* Au6InSn (I4/mmm): r2SCAN meta-GGA DOS at E_F 0.31 per eV per atom